First-principles data

Compound, Space group, Theory, N(E) within ~0.2 eV of EF [states/eV per atom]
HfTa, Cmmm, MS2, 1.593